Calculated properties

Calculations on the etch step *InF2 + HF(g) → *InF2-F + H (on 1 As), where F is shared with Ga (HF splitting its H-F bond; once the site has reacted with 2 HF) on In0.5Ga0.5As(110) at zero adsorbate coverage (surface unit cell of 1.46 nm²) with HSE06-D3(BJ)//r²SCAN+rVV10 (remark: not checked against measurements; the alloy is an ordered stand-in) yield a ΔE_rxn (separated reactants → product) of -0.55 eV.

Calculations on the reaction Al(CO)2* + 3 F* → Al vacancy + AlF3(CO)2(g) at a top Al atom (originally bonded to 5 F) on α-AlF3(11-20) (1.39 nm² cell) with ωB97M-V//r²SCAN+rVV10 (remark: not checked against measurements; a state may be metastable) yield an E_des of the etch product of 3.65 eV.